Bi$_{2}$IrVTe$_{6}$ in R$\bar{3}$m / r²SCAN+rVV10 / E$_{f}$: -0.29 eV/atom
SrMo$_{2}$O$_{7}$ in Cmc2$_{1}$ / DFT-r2SCAN / E$_{f}$: -2.35 eV/atom
TiTa3N6 in Cmm2 / DFT-r2SCAN / E$_{f}$: -1.26 eV/atom
Sr$_{4}$CoFeN$_{4}$ in Pnma / DFT-r2SCAN / E$_{f}$: -0.69 eV/atom
NiAs-type VTe / r²SCAN+rVV10 / E$_{f}$: -0.63 eV/atom
ScAlNb2Te6 in P-3m1 / HSE06+D3 / E$_{f}$: -0.75 eV/atom
MgVCrCuZnSn in Cmcm / DFT-r2SCAN / E$_{f}$: -0.01 eV/atom
Sr$_{2}$TiVN$_{4}$ in P4mm / DFT-r2SCAN / E$_{f}$: -1.43 eV/atom
Cu$_{2}$NiIn in C2/m / DFT-r2SCAN / E$_{f}$: -0.10 eV/atom
(N$_{3}$S$_{4}$)(NO$_{3}$) in P2$_{1}$/c / rev-vdW-DF2 / E$_{f}$: 0.12 eV/atom
Sr2OsC2 in P-3m1 / DFT-r2SCAN / E$_{f}$: -0.05 eV/atom
Sr$_{2}$LaSi in P2$_{1}$/c / DFT-r2SCAN / E$_{f}$: -0.40 eV/atom
MnVSe$_{3}$F in Cm / r²SCAN+rVV10 / E$_{f}$: -1.32 eV/atom
PbSiH$_{3}$ in P$\bar{3}$m1 / r²SCAN+rVV10 / E$_{f}$: 0.14 eV/atom
BaTaAg in P2$_{1}$/m / DFT-r2SCAN / E$_{f}$: -0.09 eV/atom
Sr$_{3}$CaH$_{6}$F$_{2}$ in F$\bar{4}$3m / HSEsol / E$_{f}$: -1.48 eV/atom
ZnNbN in Cm / DFT-r2SCAN / E$_{f}$: -0.83 eV/atom
MnCuZnP$_{2}$ in Pm / r²SCAN+rVV10 / E$_{f}$: -0.29 eV/atom
CoPd$_{2}$Te$_{2}$ in Ibam / DFT-PBEsol / E$_{f}$: -0.32 eV/atom
Fe$_{2}$O$_{3}$ in Imma / r²SCAN+U / E$_{f}$: -1.62 eV/atom; vs experiment: Fe2O3 (haematite, R-3c): formation enthalpy -824.2 kJ/mol, or -1.708 eV/atom (298.15 K)
MoO$_{2}$F in P4/mmm / r²SCAN+rVV10 / E$_{f}$: -2.27 eV/atom
Li$_{3}$Co$_{4}$Ni$_{3}$Ga$_{8}$ in Cmmm / DFT-PBEsol / E$_{f}$: -0.31 eV/atom
Cr$_{2}$Nb$_{11}$O$_{8}$ in I4/mmm / DFT-r2SCAN / E$_{f}$: -1.59 eV/atom
PbNdMgOsO6 in P21 / DFT-r2SCAN / E$_{f}$: -2.23 eV/atom
Mg$_{3}$SbN in P$\bar{3}$m1 / DFT-r2SCAN / E$_{f}$: -0.72 eV/atom
Li$_{3}$Mg(CO$_{3}$)(PO$_{4}$) in P$\bar{1}$ / DFT-HSE06 / E$_{f}$: -2.32 eV/atom
NbCrPt$_{5}$ in I4/mmm / DFT-r2SCAN / E$_{f}$: -0.56 eV/atom
RbKAgO(NO$_{3}$) in Pca2$_{1}$ / DFT-r2SCAN / E$_{f}$: -0.93 eV/atom
HfNi$_{4}$As$_{4}$ in P4/m / r²SCAN+rVV10 / E$_{f}$: -0.41 eV/atom
Ca$_{2}$TiF$_{6}$ in Pmmn / r²SCAN+U / E$_{f}$: -3.95 eV/atom
LiScSn in F$\bar{4}$3m / DFT-r2SCAN / E$_{f}$: -0.41 eV/atom
Ag$_{3}$ScZrTe$_{5}$ in P2$_{1}$/m / DFT-r2SCAN / E$_{f}$: -0.70 eV/atom